First-principles data

Br₄ClCs₂In (I4mm, tetragonal) | TPSS (remark: doubtful: it includes the strain energy of another functional's geometry) | formation energy: -1.50 eV per atom
LaAuCu2 (Cmcm) | AM05 (remark: doubtful: it includes the strain energy of another functional's geometry) | formation energy: -0.34 eV per atom